Calculated properties

At the r²SCAN level, Sn6Mn6Dy [P6/mmm] shows a stiffness coefficient c11 of 120 GPa, a stiffness coefficient c12 of 22.8 GPa, a stiffness coefficient c13 of 33.7 GPa, a stiffness coefficient c33 of 173 GPa and a stiffness coefficient c44 of 46.5 GPa. At the r2SCAN+U+rVV10 level, W2BiO2Cl8 [P-1] shows a net spin moment of 0.00 μB/atom. At the r²SCAN level, RuVTa2 [Fm-3m] shows an ε2^inter(3 eV) of 21 and an ε2^inter(5 eV) of 13. At the r²SCAN level, InAu4Ag3Ba2 [P-4m2] shows an atomic volume of 25.2 Å^3/atom. At the r2SCAN+rVV10 shifted to the HSE06 gap level, C6H14F4N2O2Zr [P-1] shows a direct absorption onset at α = 1 μm⁻¹ of 6.17 eV, a theoretical optical absorption onset relative to Eg of 0.05 eV, a direct absorption onset at α = 10 μm⁻¹ of 6.23 eV, a direct absorption coefficient at 589 nm of 0.00 per μm and a photovoltaic efficiency limit of a 0.5 μm film from direct optical transitions of 0.0 %. According to r²SCAN, PtIrCa6 [P-31c] has an atomic volume of 34.0 Å^3/atom. At the r2SCAN+rVV10 level, YbCa2SrSb2O [I4mm] shows a D(EF) with spin-orbit interaction of 0.30 per eV per atom. At the r²SCAN level, RbLiHfF6 [P-31c] shows a mean atoms-in-molecules (AIM) basin volume for Rb of 27.2 Å^3, a mean atoms-in-molecules (AIM) basin volume for Li of 3.0 Å^3, a mean atoms-in-molecules (AIM) basin volume for Hf of 9.8 Å^3 and a mean atoms-in-molecules (AIM) basin volume for F of 17.0 Å^3.